Computed values

With r²SCAN+rVV10//rev-vdW-DF2, we obtain for Al(CH3)(ads) on W(110) (slab cell with a surface area of 1.14 nm²) (remark: not checked against measurements) a mean formation energy per adsorbate at 0.9 per nm², against Al(s), CH4(g) and H2(g) of -0.88 eV, a mean formation energy per adsorbate at 5.3 per nm², against Al(s), CH4(g) and H2(g) of -1.06 eV, a mean formation energy per adsorbate at 7.0 per nm², against Al(s), CH4(g) and H2(g) of -1.08 eV, a mean formation energy per adsorbate at 8.8 per nm², against Al(s), CH4(g) and H2(g) of -1.07 eV and a mean formation energy per adsorbate at 10.5 per nm², against Al(s), CH4(g) and H2(g) of -0.88 eV.

Calculations on an adlayer of OH on Co/Si-terminated CoSi2(110) (1.21 nm² cell) with rev-vdW-DF2 (remark: not checked against measurements; the surface itself rearranges; may be far too high, as forms that rebuild the surface were set aside) yield an average formation energy per adsorbed species at 14.0 per square nanometre, relative to H2O and H2 in the gas phase of -0.79 eV.

Calculations on layer of P adatoms on the Si-terminated (112) surface of tetragonal MoSi2 (slab cell with a surface area of 1.24 nm²) with RPBE//rev-vdW-DF2 (remark: not checked against measurements; the surface itself rearranges) yield an average formation energy per adsorbed species at 7.3 per square nanometre, relative to PH3 and H2 in the gas phase of -0.40 eV.

With rev-vdW-DF2, we obtain for SiH3(ads) on Mo(321) (slab cell with a surface area of 1.11 nm²) (remark: at best metastable in rev-vdW-DF2) an average formation energy per adsorbed species at 3.6 per square nanometre, relative to SiH4 and H2 in the gas phase of -2.30 eV, an average formation energy per adsorbed species at 4.5 per square nanometre, relative to SiH4 and H2 in the gas phase of -2.25 eV, an average formation energy per adsorbed species at 5.4 per square nanometre, relative to SiH4 and H2 in the gas phase of -2.19 eV and an average formation energy per adsorbed species at 6.3 per square nanometre, relative to SiH4 and H2 in the gas phase of -2.08 eV.

With rev-vdW-DF2, we obtain for an adlayer of atomic O on Al/Co-terminated CoAl(110) (0.91 nm² cell) (remark: not checked against measurements; the surface itself rearranges; the program warned about an electronic state) an average formation energy per adsorbate at a coverage of 13.2 nm⁻², relative to gas-phase O2 of -3.27 eV.

Calculations on F/Ti5Si3(0001) adlayer system with atomic F on the mixed Si/Ti termination (slab cell with a surface area of 1.44 nm²) with RPBE//rev-vdW-DF2 (remark: not checked against measurements; lies above a mixture of thinner and denser layers in rev-vdW-DF2; its magnetic state may differ from rev-vdW-DF2's; the program warned about an electronic state) yield an average formation energy per adsorbate at a coverage of 10.4 nm⁻², relative to gas-phase F2 of -3.74 eV.

With optB88-vdW//rev-vdW-DF2, we obtain for an adlayer of iPr-amd on Al-terminated θ-CuAl2(001) (1.83 nm² cell, iPr-amd: N,N'-diisopropylacetamidinate) (remark: not checked against measurements; the surface itself rearranges; at best metastable in rev-vdW-DF2; may be far too high, as forms that rebuild the surface were set aside) a mean formation energy per adsorbate at 2.7 per nm², referenced to CH4(g), NH3(g) and H2(g) of 6.38 eV.

Calculations on an adlayer of CHC on Ru/Si-terminated CsCl-type RuSi(110) (0.97 nm² cell) with RPBE//rev-vdW-DF2 (remark: not checked against measurements) yield an average formation energy per adsorbed species at 1.0 per square nanometre, relative to CH4 and H2 in the gas phase of 3.97 eV, an average formation energy per adsorbed species at 2.1 per square nanometre, relative to CH4 and H2 in the gas phase of 3.92 eV, an average formation energy per adsorbed species at 4.1 per square nanometre, relative to CH4 and H2 in the gas phase of 3.89 eV, an average formation energy per adsorbed species at 5.1 per square nanometre, relative to CH4 and H2 in the gas phase of 4.09 eV, an average formation energy per adsorbed species at 6.2 per square nanometre, relative to CH4 and H2 in the gas phase of 4.30 eV and an average formation energy per adsorbed species at 7.2 per square nanometre, relative to CH4 and H2 in the gas phase of 4.42 eV.

With r²SCAN+rVV10//rev-vdW-DF2, we obtain for SiH(ads) on Pt(111) (slab cell with a surface area of 1.29 nm²) (remark: the surface itself rearranges; at best metastable in rev-vdW-DF2; may be far too high, as forms that rebuild the surface were set aside) an average formation energy per adsorbed species at 9.3 per square nanometre, relative to SiH4 and H2 in the gas phase of -1.92 eV and an average formation energy per adsorbed species at 10.1 per square nanometre, relative to SiH4 and H2 in the gas phase of -1.73 eV.

With RPBE//rev-vdW-DF2, we obtain for MeC(NMe)2 adsorbed on the Al/Rh-terminated RhAl(110) surface (1.01 nm² cell, Me-amd: N,N'-dimethylacetamidinate) (remark: not checked against measurements) a mean formation energy per adsorbate at 1.0 per nm², referenced to CH4(g), NH3(g) and H2(g) of 5.15 eV, a mean formation energy per adsorbate at 2.0 per nm², referenced to CH4(g), NH3(g) and H2(g) of 5.41 eV, a mean formation energy per adsorbate at 3.0 per nm², referenced to CH4(g), NH3(g) and H2(g) of 5.65 eV and a mean formation energy per adsorbate at 4.0 per nm², referenced to CH4(g), NH3(g) and H2(g) of 6.20 eV.

With RPBE//rev-vdW-DF2, we obtain for Al(CH3)* on Al/Ni-terminated NiAl(110) (slab cell with a surface area of 0.94 nm²) (remark: not checked against measurements) a mean formation energy per adsorbate at 7.5 per nm², against Al(s), CH4(g) and H2(g) of 0.15 eV, a mean formation energy per adsorbate at 8.5 per nm², against Al(s), CH4(g) and H2(g) of 0.27 eV and a mean formation energy per adsorbate at 9.6 per nm², against Al(s), CH4(g) and H2(g) of 0.56 eV.

Calculations on an adlayer of atomic I on Ni-terminated δ-Ni2Si(100) (axes b < a < c) (1.05 nm² cell) with rev-vdW-DF2 (remark: not checked against measurements) yield an average formation energy per adsorbate at a coverage of 1.0 nm⁻², relative to gas-phase I2 of -2.00 eV, an average formation energy per adsorbate at a coverage of 1.9 nm⁻², relative to gas-phase I2 of -1.98 eV, an average formation energy per adsorbate at a coverage of 2.9 nm⁻², relative to gas-phase I2 of -1.83 eV, an average formation energy per adsorbate at a coverage of 3.8 nm⁻², relative to gas-phase I2 of -1.73 eV, an average formation energy per adsorbate at a coverage of 4.8 nm⁻², relative to gas-phase I2 of -1.66 eV and an average formation energy per adsorbate at a coverage of 5.7 nm⁻², relative to gas-phase I2 of -1.55 eV.

With optB88-vdW//rev-vdW-DF2, we obtain for a layer of atomically adsorbed oxygen on the (131) face of C54 TiSi2 terminated by Si and Ti (indexed with a < b < c) (slab cell with a surface area of 1.11 nm²) (remark: not checked against measurements) an average formation energy per adsorbate at a coverage of 0.9 nm⁻², relative to gas-phase O2 of -4.41 eV, an average formation energy per adsorbate at a coverage of 2.7 nm⁻², relative to gas-phase O2 of -4.35 eV and an average formation energy per adsorbate at a coverage of 5.4 nm⁻², relative to gas-phase O2 of -4.15 eV.

With rev-vdW-DF2, we obtain for atomic silicon overlayer on the ruthenium (10-11) surface (slab cell with a surface area of 0.93 nm²) an average formation energy per adsorbed species at 1.1 per square nanometre, relative to SiH4 and H2 in the gas phase of -2.08 eV, an average formation energy per adsorbed species at 4.3 per square nanometre, relative to SiH4 and H2 in the gas phase of -1.94 eV, an average formation energy per adsorbed species at 7.6 per square nanometre, relative to SiH4 and H2 in the gas phase of -1.65 eV, an average formation energy per adsorbed species at 9.7 per square nanometre, relative to SiH4 and H2 in the gas phase of -1.48 eV, an average formation energy per adsorbed species at 11.9 per square nanometre, relative to SiH4 and H2 in the gas phase of -1.36 eV and an average formation energy per adsorbed species at 15.1 per square nanometre, relative to SiH4 and H2 in the gas phase of -1.23 eV.

Calculations on adsorbed Cl atoms on the Si-terminated RhSi(011) facet, MnP prototype, axis order b < a < c (slab cell with a surface area of 1.58 nm²) with rev-vdW-DF2 (remark: not checked against measurements) yield an average formation energy per adsorbate at a coverage of 0.6 nm⁻², relative to gas-phase Cl2 of -2.21 eV, an average formation energy per adsorbate at a coverage of 2.5 nm⁻², relative to gas-phase Cl2 of -2.19 eV, an average formation energy per adsorbate at a coverage of 3.8 nm⁻², relative to gas-phase Cl2 of -2.16 eV, an average formation energy per adsorbate at a coverage of 5.1 nm⁻², relative to gas-phase Cl2 of -2.13 eV, an average formation energy per adsorbate at a coverage of 6.3 nm⁻², relative to gas-phase Cl2 of -2.00 eV and an average formation energy per adsorbate at a coverage of 7.6 nm⁻², relative to gas-phase Cl2 of -1.93 eV.

Calculations on an adlayer of WCp on Si-terminated tetragonal WSi2(112) (slab cell with a surface area of 1.66 nm²) with optB88-vdW//rev-vdW-DF2 (remark: not checked against measurements) yield a mean formation energy per adsorbate at 4.2 per nm², against W(s), CH4(g) and H2(g) of 4.77 eV.